DFT results

crystal	symmetry	functional	result
NaKPo$_5$	Cm, monoclinic	r²SCAN+rVV10	states at the Fermi level per eV per atom of its element (Po 6p) 0.15
Tm$_3$O$_4$Cl	Cmcm, orthorhombic	r²SCAN	volume 16 Å³ per atom